DFT results

Task: estimate the LDA result for the (11-20) surface of TiWCN (P3m1) (8.6 Å film).
Answer: electron work function 4.45 eV

Q: What does GGA-PBEsol give for MoNbW(010) (Fmm2, orthorhombic) (11.3 Å film)?
A: The electron work function is 4.65 eV.